MgO (Fm-3m), (001) surface, 10.5 Å film
functional: SCAN
remark: doubtful: it includes the strain energy of another functional's geometry
specific surface energy: 1.16 J m-2
lab value: surface energy = 1.2 J/m² ((001) face, extrapolated to 0 K, cleavage or contact angle)

hexagonal sodium bismuthide(0001) surface (No. 194), 9.6 Å thin film
functional: PBE
E_vac − E_VBM: 2.83 eV